First-principles data

Formula, Space group, Case, Functional, Remark, Result
wurtzite AlN, P63mc, "Fe on Al's site, charge 0, spin 5/2, about C3v symmetry, nucleus: N with 3 Al at 1.88 Å and 1 Fe at 1.97 Å, 1.97 Å from the atom with the most spin", r2SCAN on HSE06 geometries, in a test radical the isotropic part was over 25% off the all-electron value, isotropic hyperfine parameter A_iso of ¹⁴N 5.23 MHz; ¹⁴N anisotropic hyperfine constant b (A∥ = a + 2b) 0.97 MHz
GaN (gallium mononitride), -, "(Mg_Ga + Cd_Ga) complex, charge -1, spin 1/2, about Cs symmetry, nucleus: N with 3 Ga at 1.91 to 1.92 Å and 1 Mg at 2.05 Å, 3.11 Å from the atom with the most spin", PBEsol on HSE06 geometries, -, isotropic hyperfine parameter A_iso of ¹⁴N 3.87 MHz; ¹⁴N anisotropic hyperfine constant b (A∥ = a + 2b) 3.57 MHz; ¹⁴N quadrupole coupling constant e²qQ/h -1.41 MHz; integrated spin magnetization in the atom's Voronoi volume 0.071 electrons